Ru_Ti in tetragonal strontium titanium oxide (charge +2, spin 1, about C1 symmetry, nucleus: Sr with 12 O at 2.65 to 2.86 Å, 3.4 Å from the atom with the most spin) was studied in DFT-HSE06 (remark: some of the distortion may be the host's own), where its nuclear quadrupole coupling constant of ⁸⁷Sr equals 10.6 MHz, its quadrupole asymmetry parameter equals 0.11, its spin density integrated over the atom's Voronoi cell equals 0.002 electrons and its s-projected spin magnetization within the atom's PAW sphere equals 0.001 electrons.